According to DFT-r2SCAN, Sc3IrO7 in C2221, no. 20 has an average atomic basin volume of scandium from Bader analysis of 8.6 Å3, an average atomic basin volume of iridium from Bader analysis of 11.4 Å3 and an average atomic basin volume of oxygen from Bader analysis of 12.4 Å3.
At the r2SCAN+U level, Fe3OF5 in Pmn21, no. 31 shows an average atomic basin volume of iron from Bader analysis of 9.0 Å3, an average atomic basin volume of oxygen from Bader analysis of 13.8 Å3 and an average atomic basin volume of fluorine from Bader analysis of 13.1 Å3.
At the DFT-r2SCAN level, Ra3CdNb2O9 in P-3m1 shows an average atomic basin volume of radium from Bader analysis of 24.9 Å3, an average atomic basin volume of cadmium from Bader analysis of 13.5 Å3, an average atomic basin volume of niobium from Bader analysis of 9.1 Å3 and an average atomic basin volume of oxygen from Bader analysis of 13.3 Å3.
At the r2SCAN+rVV10 level, Tl2Cu2GeTe4 in Fmm2, no. 42 shows an average atomic basin volume of thallium from Bader analysis of 28.0 Å3, an average atomic basin volume of copper from Bader analysis of 15.0 Å3, an average atomic basin volume of germanium from Bader analysis of 19.4 Å3 and an average atomic basin volume of tellurium from Bader analysis of 34.9 Å3.
According to r2SCAN+rVV10, MnTa4S10 in R3m, no. 160 has an average atomic basin volume of manganese from Bader analysis of 9.5 Å3, an average atomic basin volume of tantalum from Bader analysis of 12.6 Å3 and an average atomic basin volume of sulfur from Bader analysis of 22.9 Å3.
According to r2SCAN+rVV10, Sr3YS4 in Cmmm, no. 65 has an average atomic basin volume of strontium from Bader analysis of 18.5 Å3, an average atomic basin volume of yttrium from Bader analysis of 15.9 Å3 and an average atomic basin volume of sulfur from Bader analysis of 32.5 Å3.
According to r2SCAN+rVV10, MgH2Cl2 in C2/m, no. 12 has an average atomic basin volume of magnesium from Bader analysis of 5.4 Å3, an average atomic basin volume of hydrogen from Bader analysis of 10.2 Å3 and an average atomic basin volume of chlorine from Bader analysis of 31.4 Å3.
At the DFT-r2SCAN level, MgPtAuIn in F-43m, no. 216 shows an average atomic basin volume of magnesium from Bader analysis of 5.5 Å3, an average atomic basin volume of platinum from Bader analysis of 25.2 Å3, an average atomic basin volume of gold from Bader analysis of 23.6 Å3 and an average atomic basin volume of indium from Bader analysis of 15.8 Å3.
According to DFT-r2SCAN, MoFe2B in Cmcm, no. 63 has an average atomic basin volume of molybdenum from Bader analysis of 13.5 Å3, an average atomic basin volume of iron from Bader analysis of 10.3 Å3 and an average atomic basin volume of boron from Bader analysis of 8.7 Å3.
At the r2SCAN+U+rVV10 level, NiCo2O6 in C2/m shows an average atomic basin volume of nickel from Bader analysis of 6.7 Å3, an average atomic basin volume of cobalt from Bader analysis of 6.7 Å3 and an average atomic basin volume of oxygen from Bader analysis of 11.4 Å3.
At the r2SCAN+rVV10 level, Cs2Pb3S4 in C2/c, no. 15 shows an average atomic basin volume of cesium from Bader analysis of 39.3 Å3, an average atomic basin volume of lead from Bader analysis of 27.6 Å3 and an average atomic basin volume of sulfur from Bader analysis of 34.2 Å3.
At the r2SCAN+rVV10 level, Al2SbSe4 in P4/nnc, no. 126 shows an average atomic basin volume of aluminum from Bader analysis of 6.1 Å3, an average atomic basin volume of antimony from Bader analysis of 28.0 Å3 and an average atomic basin volume of selenium from Bader analysis of 35.5 Å3.